compound, space group, method, remark, mixing energy relative to BeSe and BeS in the P-3m1 structure [meV atom⁻¹]
trigonal Be6SeS5, P31m, sX-LDA, doubtful: it includes the strain energy of another functional's geometry, 3.452